* NaCaIrH6 (space group F-43m): r²SCAN shifted to the HSE06 gap + spin-orbit coupling refractive index at long wavelengths 1.94, electronic permittivity 3.76, refractive index at 589 nm 1.98, Abbe number 32, onset of direct absorption at 1 per μm 5.20 eV, calculated onset above band gap 0.69 eV